First-principles data

monoclinic B1 N2 Sc1 in P2₁/m, no. 11 by rev-vdW-DF2 → volume 10 Å³/atom